Computed values

We ran DFT (r2SCAN) on barium titanate in #11 and found that its constant-volume specific heat capacity at 298 K is 0.417 J/g·K. We ran DFT (r2SCAN) on H-type lanthanum disilicate and found that its constant-volume specific heat capacity at 298 K is 0.430 J/g·K.